First-principles data

Within r2SCAN+rVV10//rev-vdW-DF2, SiHCl3 adsorbed on Ni/Si-terminated NiSi(111) precovered with 0.6 iPr-dad per nm² (1.54 nm² cell, iPr-dad: 1,4-diisopropyl-1,4-diazabutadiene) (remark: the same calculation in rev-vdW-DF2 missed its lab check on clean surfaces; the clean surface's cell may differ in width) is found to have an adsorption energy relative to that on the clean surface (positive = destabilized) of -0.09 eV.